Simulation summary

We ran MACE-MPA-0 (machine-learned potential) on half-Heusler YPdBi in F-43m and found that its Voigt–Reuss–Hill shear modulus is 30.91 GPa, its aggregate Young's modulus Y (VRH) is 81.56 GPa, its elastic stiffness coefficient c11 is 123.5 GPa, its elastic stiffness coefficient c12 is 51.12 GPa, its elastic stiffness coefficient c44 is 27.82 GPa and its Poisson's ratio (Hill) is 0.319.
We ran LDA on Pb3SSe2 in C2/m (+3.6% biaxial strain in the (001) plane) and found that its strain energy Es is 17.21 meV per atom and its average in-plane stress (σxx + σyy)/2 (tensile > 0) is 2.830 GPa.
We ran optB88-vdW on h-BN in P63/mmc, hexagonal (+1% uniaxial deformation along [0001]) and found that its strain energy Es is 0.147 meV per atom and its uniaxial stress σ (positive in tension) is 0.558 GPa.
We ran MACE-MPA-0 (machine-learned potential) on Ga3AlAs4 in Cm (+0.5% biaxial strain in the (001) plane) and found that its mean atomic volume is 23.7 Å^3/atom.